[r²SCAN+rVV10] bare Cu(111), (cyclopentadienyl)tris(dimethylamido)hafnium adsorbed on a full inhibitor layer of aniline (bound by aniline → C6H6N* + ½ H2; 5.4 per nm²), less one molecule per cell,, 1.48 nm² cell: shortest intermolecular H···H contact (molecule to inhibitor) = 2.31 Å, Hf height of the precursor above the pristine layer's top heavy atom = 4.1 Å, net Bader charge of the adsorbed molecule = 0.00 e
[r²SCAN+rVV10] clean (0001) facet of Ru, pentakis(dimethylamido)tantalum adsorbed on a full inhibitor layer of bis(dimethylamino)dimethylsilane (bound by SiMe2(NMe2)2 → SiC6H17N2* + ½ H2; 1.9 per nm²), 1.57 nm² supercell: shortest intermolecular H···H contact (molecule to inhibitor) = 1.99 Å, Ta height of the precursor above the pristine layer's top heavy atom = 2.7 Å, net Bader charge of the adsorbed molecule = 0.00 e
[r²SCAN+rVV10] bare W(110), bis(cyclopentadienyl)dihydridomolybdenum adsorbed on a full inhibitor layer of acetic acid (bound by AcOH → C2H3O2* + ½ H2; 7.4 per nm²), less one molecule per cell,, 1.48 nm² cell: shortest intermolecular H···H contact (molecule to inhibitor) = 2.15 Å, Mo height of the precursor above the pristine layer's top heavy atom = 3.6 Å, net Bader charge of the adsorbed molecule = 0.01 e
[r²SCAN+rVV10] amorphous HfO2 with 6.7 OH per nm², tetrakis(tert-butoxo)hafnium adsorbed on a full inhibitor layer of butanethiol (bound by BuSH + OH* → C4H9S* + H2O; 3.3 per nm²), less one molecule per cell,, 1.19 nm² cell (remark: crowded by its periodic images; one patch of a glass that a learned potential made): shortest intermolecular H···H contact (molecule to inhibitor) = 2.09 Å, Hf height of the precursor above the pristine layer's top heavy atom = 2.3 Å, net Bader charge of the adsorbed molecule = 0.01 e